First-principles data

We ran PBEsol on RuCo2Ni2Al5 in Amm2, orthorhombic and found that its volume is 11.9 Å³/atom.
We ran HSE06 on the (100) surface of niobium oxide arsenate in P4/n, tetragonal (slab thickness = 9.9 Å) and found that its electron affinity is 4.88 eV.
When orthorhombic ZnGeN2 in Pna21 is calculated with PBEsol, the energy of formation is -0.30 eV/atom.
When tavorite-type LiNiSO4F is calculated with r2SCAN-L, the largest spin moment on one atom is 1.690 μB.
We ran HSE06 on a neutral copper-on-rhodium antisite defect (Cu_Rh) in RhCu2In in I-4m2, tetragonal (cell size N_atoms = 32) and found that its density of states within about 0.4 eV of the Fermi level is 0.279 states/eV per atom.
When the neutral copper vacancy (V_Cu) in CuSbSe in Pnma, orthorhombic (24-site supercell, all Δμ = 0 relative to the elemental phases) is calculated with LDA (remark: doubtful: it includes the strain energy of another functional's geometry), the defect formation energy is 0.27 eV.
When the (010) surface of Ni2InTe in Pbcm, orthorhombic (slab thickness = 10.2 Å) is calculated with PBEsol, the surface energy is 0.94 J/m2.
When HfIrCoAl in I-4m2 is calculated with HISS, the calculated band gap is 0.00 eV.
We ran r²SCAN on the (110) surface of CrRh in P4/mmm, tetragonal (slab thickness = 7.4 Å) (remark: doubtful: the reference from which the result counts may be unsound) and found that its surface energy is 1.72 J/m2.
When an atomically thin sheet of titanium dichloride is calculated with HISS, the ionization energy is 4.62 eV.
We ran optB88-vdW on tellurium substituting for selenium (Te_Se) in plumboselite (Pb3SeO5) in Cmc21, orthorhombic (1 out of 4) (remark: doubtful: it includes the strain energy of another functional's geometry) and found that its substitution energy is -0.40 eV.
We ran r²SCAN on mercury substituting for aluminum (Hg_Al) in MoSi2-type Au2Al in I4/mmm, tetragonal (1 out of 9) and found that its density of states within about 0.4 eV of the Fermi level is 0.237 states/eV per atom.
When an atomically thin sheet of HMnCl3 in P-1, triclinic (2 layers thick) is calculated with LDA (remark: not the ground state), the net moment is 1.00 μB/atom.
When lanthanum substituting for barium (La_Ba) (site 2 of 2) in Ba2NiP in R3m, rhombohedral (1 out of 14) is calculated with N12, the density of states within about 0.4 eV of the Fermi level is 0.675 states/eV per atom.
When the (10-11) surface of Sc4Ir2Rh in R-3m, rhombohedral (slab thickness = 7.6 Å) is calculated with HSE06, the work function is 3.01 eV.
When the (0001) surface of MgGa2 in P63/mmc, hexagonal (slab thickness = 13.6 Å) is calculated with mBEEF (remark: doubtful: it includes the strain energy of another functional's geometry), the surface energy is 1.47 J/m2.